1. BaCa2Sn in Cmcm, (001) surface, 4.5 Å film: HSE06 electronic DOS in a window of about ±0.2 eV centered on the Fermi energy 0.700 states/eV per atom
2. monoclinic Ti2V2C3(010) slab in C2/m, 6.0 Å thick film: HSE06 electronic DOS in a window of about ±0.2 eV centered on the Fermi energy 0.271 states/eV per atom, spin polarization near E_F 34.30 %, largest on-site spin moment 1.300 μB
3. tetragonal SrCoZnP(101) slab in P4/nmm, 10.6 Å thick film: r2SCAN electronic DOS in a window of about ±0.2 eV centered on the Fermi energy 0.472 states/eV per atom, largest on-site spin moment 0.000 μB
4. tetragonal Ti4VN4(001) slab in I4/m, 4.2 Å thick film: LDA electronic DOS in a window of about ±0.2 eV centered on the Fermi energy 0.728 states/eV per atom
5. monoclinic AuAg3(010) slab in C2/m, 5.7 Å thick film: PBEsol electronic DOS in a window of about ±0.2 eV centered on the Fermi energy 0.328 states/eV per atom
6. VCoPtPd in I-4m2, (100) surface, 5.6 Å film: r2SCAN (remark: doubtful: the cells may be in different spin or electronic states, so their differences needn't come from the stated change) electronic DOS in a window of about ±0.2 eV centered on the Fermi energy 0.940 states/eV per atom, spin polarization near E_F -2.62 %, largest on-site spin moment 1.925 μB
7. hexagonal MoRu2(0001) slab in P63/mmc, 13.0 Å thick film: rMS-RPBEl electronic DOS in a window of about ±0.2 eV centered on the Fermi energy 0.982 states/eV per atom
8. tetragonal Zr4Al(110) slab in I4/m, 14.9 Å thick film: r2SCAN electronic DOS in a window of about ±0.2 eV centered on the Fermi energy 1.274 states/eV per atom
9. rhombohedral Co4ZnGa3(11-20) slab in R-3m, 8.0 Å thick film: PBEsol electronic DOS in a window of about ±0.2 eV centered on the Fermi energy 1.089 states/eV per atom
10. rhombohedral Ti2InN(11-20) slab in R-3m, 6.1 Å thick film: r2SCAN+SOC electronic DOS in a window of about ±0.2 eV centered on the Fermi energy 0.620 states/eV per atom
11. monoclinic Ag2CuIn4(001) slab in C2/m, 10.5 Å thick film: r2SCAN+SOC (remark: doubtful) electronic DOS in a window of about ±0.2 eV centered on the Fermi energy 0.406 states/eV per atom
12. hexagonal Ca6NiAs2 in P-62m: HISS electronic DOS in a window of about ±0.2 eV centered on the Fermi energy 0.453 states/eV per atom
13. hexagonal YNi2Ga(10-10) slab in P63/mmc, 10.6 Å thick film: PBEsol (remark: doubtful) electronic DOS in a window of about ±0.2 eV centered on the Fermi energy 0.724 states/eV per atom
14. rhombohedral PtAl4Si(10-10) slab in R-3m, 4.9 Å thick film: HSE06 electronic DOS in a window of about ±0.2 eV centered on the Fermi energy 0.144 states/eV per atom
15. tetragonal PdAu4Ag3(100) slab in I4/mmm, 4.0 Å thick film: PBEsol electronic DOS in a window of about ±0.2 eV centered on the Fermi energy 0.241 states/eV per atom
16. UPt in Cmcm, (001) surface, 6.0 Å film: BEEF-vdW electronic DOS in a window of about ±0.2 eV centered on the Fermi energy 2.289 states/eV per atom, spin polarization near E_F 58.17 %, largest on-site spin moment 2.185 μB